Crystal, Space group, Functional, Shear modulus of elasticity [GPa], Young's modulus [GPa]
SrPd2Sb2, "P4/nmm, no. 129", r2SCAN meta-GGA, 19, 52
NbMoBC, "Cmcm, no. 63", DFT (PBE), 196, 483